Computed values

When Ru2ZrSi in No. 225 is calculated with r2SCAN, the electronic dielectric permittivity εel (r2SCAN meta-GGA) is 27.45.
When Tl2YSb4O12Cl in No. 163 is calculated with HSE06, the computed smallest valence-to-conduction band separation at the same k-point is 2.70 eV.
When Mn3ZnGa4 in P4/mmm is calculated with r2SCAN, the K0 is 91 GPa.
When Sc3Cu2Ga in No. 227 is calculated with r2SCAN, the mean atomic volume is 17.5 Å³/atom.
When Ag2SiS3(110) in No. 9 is calculated with r2SCAN+rVV10 (remark: may be polar), the specific surface energy is 0.51 J m-2.
We ran r2SCAN on AgSbSiO5(100) in No. 15 and found that its specific surface energy is 0.98 J m-2.
We ran PBEsol on KLaCo3Ge3 in No. 129 and found that its net magnetic moment μ is 0.00 μB/atom.
We ran r2SCAN+rVV10 on PdRhTe2 in No. 164 and found that its mean atomic volume is 20.7 Å³/atom.
We ran r2SCAN on Er2Mg2Ru in No. 139 and found that its shear modulus of elasticity is 33 GPa and its elastic modulus is 83 GPa.
When MnP-type RhSb is calculated with r2SCAN, the K0 is 147 GPa.
We ran r2SCAN on LiTi2CO2 in Cmc21 (no spin) and found that its computed Eg is 0.00 eV.
When the (001) surface of LiHgSi3B3O12 in P-1 (on: cation) is calculated with r2SCAN (remark: with the H2O split), the H2O adsorption energy at a metal or metalloid cation site is -1.01 eV and the E_ads(H2O) − E_ads(NH3) on a metal or metalloid ion is 0.39 eV.
When Ba3ScNb3O12 in R-3m is calculated with HSE06, the mean atomic volume is 14.0 Å³/atom.
When Y2NiSn6 in No. 65 is calculated with r2SCAN, the K0 is 69 GPa.
We ran r2SCAN+rVV10 on Al8O7Cl8 in No. 2 and found that its mean atomic volume is 15.3 Å³/atom.
We ran r2SCAN on the (0001) surface of Ti3B4C2 in R-3m (remark: perhaps lowered by a distortion) and found that its specific surface energy is 2.12 J m-2.
When CaZrBi2 in No. 164 is calculated with r2SCAN+rVV10, the K0 is 54 GPa.
When Ni2Sn5 in No. 139 is calculated with LDA, the E_form is -0.18 eV per atom.
We ran r2SCAN on HfSn2O6 in No. 65 and found that its net magnetic moment μ is 0.00 μB/atom.
We ran r2SCAN+rVV10 on K2La3As3 in No. 193 (non-spin-polarized) and found that its E_form is -1.13 eV per atom.
When CeSc8Ge2S8 in No. 10 is calculated with r2SCAN (remark: the magnetic order is undecided), the site magnetic moment (max.) is 0.97 μ_B, the magnetization is 0.03 T and the abs((N_↑ − N_↓)/(N_↑ + N_↓)) at EF is 19 %.
We ran HSE06 on Bi4MgO8 in P-1 and found that its computed smallest valence-to-conduction band separation at the same k-point is 1.86 eV.
When Fe6CoZn in No. 123 is calculated with r2SCAN, the site magnetic moment (max.) is 2.94 μ_B, the magnetization is 2.19 T, the abs((N_↑ − N_↓)/(N_↑ + N_↓)) at EF is 35 % and the FM stabilisation energy against the most favourable competing order is 31 meV per magnetic atom.
We ran r2SCAN on a neutral Si vacancy in GeSi7 in P63mc (Si-rich) and found that its energy of formation is 3.73 eV.